Simulation summary

[PET-OMAD-S (machine-learned potential)] CaLa4Te5 (I4/m), P substituting for Te (next to 1 Ca and 5 La), 1 in 15: substitution energy E_sub = -0.35 eV